DFT results

FeCo4Pt (space group P6/mmm); PBEsol; C$_{13}$ 130.9 GPa; C$_{33}$ 414.2 GPa; C$_{44}$ 51.86 GPa; max. atomic spin moment m$_s$ 2.676 μB; Poisson's ratio (Voigt–Reuss–Hill average) 0.329; polycrystalline longitudinal sound velocity 5.500 km s⁻¹
Ca2PdH4 (space group I4/mmm); SOGGA11; C$_{13}$ 22.05 GPa; C$_{33}$ 82.98 GPa; C$_{44}$ 27.73 GPa; Poisson's ratio (Voigt–Reuss–Hill average) 0.210; polycrystalline longitudinal sound velocity 4.817 km s⁻¹; isotropic aggregate V$_S$ 2.919 km s⁻¹
CaCoNiGe$_2$ (space group I$\bar{4}$m2, tetragonal); r2SCAN; C$_{13}$ 67.84 GPa; C$_{33}$ 151.1 GPa; C$_{44}$ 59.81 GPa; max. atomic spin moment m$_s$ 1.076 μB; μ$_{orb}$ of the most magnetic element 0.047 μB; Poisson's ratio (Voigt–Reuss–Hill average) 0.252
hexagonal VB$_2$; PBEsol; C$_{13}$ 134.9 GPa; C$_{33}$ 510.3 GPa; C$_{44}$ 242.2 GPa; Poisson's ratio (Voigt–Reuss–Hill average) 0.168; polycrystalline longitudinal sound velocity 11.06 km s⁻¹; isotropic aggregate V$_S$ 6.987 km s⁻¹
TiRu2Ni (space group P4/mmm), on the lattice of WRu2Ni; r2SCAN; C$_{13}$ 212.0 GPa; C$_{33}$ 271.8 GPa; C$_{44}$ 153.8 GPa; max. atomic spin moment m$_s$ 0.000 μB; Poisson's ratio (Voigt–Reuss–Hill average) 0.321; polycrystalline longitudinal sound velocity 6.129 km s⁻¹
CoFeAs (space group P4/nmm, tetragonal); PBEsol; C$_{13}$ 124.3 GPa; C$_{33}$ 389.8 GPa; C$_{44}$ 57.92 GPa; max. atomic spin moment m$_s$ 1.914 μB; Poisson's ratio (Voigt–Reuss–Hill average) 0.324; polycrystalline longitudinal sound velocity 5.709 km s⁻¹
CaTiN$_2$O$_8$ (space group P$\bar{3}$, trigonal); PBEsol; C$_{13}$ 48.69 GPa; C$_{33}$ 108.7 GPa; C$_{44}$ 39.95 GPa; Poisson's ratio (Voigt–Reuss–Hill average) 0.249; polycrystalline longitudinal sound velocity 6.330 km s⁻¹; isotropic aggregate V$_S$ 3.662 km s⁻¹
K$_2$CaTa$_2$O$_7$ (space group I4/mmm, tetragonal); PBEsol; C$_{13}$ 42.93 GPa; C$_{33}$ 138.1 GPa; C$_{44}$ 33.79 GPa; Poisson's ratio (Voigt–Reuss–Hill average) 0.262; polycrystalline longitudinal sound velocity 5.666 km s⁻¹; isotropic aggregate V$_S$ 3.218 km s⁻¹
CsGeSb (space group P6$_3$mc, hexagonal); r2SCAN; C$_{13}$ 14.58 GPa; C$_{33}$ 50.08 GPa; C$_{44}$ 17.04 GPa; Poisson's ratio (Voigt–Reuss–Hill average) 0.239; polycrystalline longitudinal sound velocity 3.170 km s⁻¹; isotropic aggregate V$_S$ 1.856 km s⁻¹
AgNa$_2$Cl$_3$ (space group P$\bar{3}$m1, trigonal); PBEsol; C$_{13}$ 26.33 GPa; C$_{33}$ 44.49 GPa; C$_{44}$ 13.33 GPa; Poisson's ratio (Voigt–Reuss–Hill average) 0.338; polycrystalline longitudinal sound velocity 3.837 km s⁻¹; isotropic aggregate V$_S$ 1.896 km s⁻¹
MgLi2SiS4 (space group I-42m); LDA; C$_{13}$ 38.45 GPa; C$_{33}$ 54.32 GPa; C$_{44}$ 22.26 GPa; Poisson's ratio (Voigt–Reuss–Hill average) 0.333; polycrystalline longitudinal sound velocity 5.897 km s⁻¹; isotropic aggregate V$_S$ 2.948 km s⁻¹
Ce$_2$Rh$_3$Al (space group R$\bar{3}$m, rhombohedral), fixed La$_2$Rh$_3$Al cell; PBEsol; C$_{13}$ 76.04 GPa; C$_{33}$ 217.1 GPa; C$_{44}$ 14.82 GPa; max. atomic spin moment m$_s$ 0.362 μB; Poisson's ratio (Voigt–Reuss–Hill average) 0.344; polycrystalline longitudinal sound velocity 4.081 km s⁻¹